| Crystal | Symmetry | Case | Functional | Remark | Result |
|---|---|---|---|---|---|
| In2AlP3 | C2/m, monoclinic | (001) plane strained biaxially by +1.5% | WC | - | calculated energy band gap 0.00 eV |
| MoCo4Al5 | P4/mmm, tetragonal | (001) plane strained biaxially by -1.2% | r2SCAN+SOC | - | cell volume per atom 12.0 A^3/atom |
| In2Ga2SSe3 | Pm, monoclinic | (001) plane strained biaxially by -3.6% | EV93 | doubtful | average electron effective mass 0.30 m_e |
| Ni7Mg | Fm-3m, cubic | (001) plane strained biaxially by +1% | r²SCAN | doubtful | magnetization M 0.52 μB/atom |